Computed values

compound & case & theory & remark & ΔE_mix vs. isostructural 2D In₂TeSe and 2D In₂TeS [meV atom⁻¹] \\
\hline
In6Te3Se2S & sheet & r2SCAN+D3(BJ) & doubtful: it includes the strain energy of another functional's geometry & -1.502 \\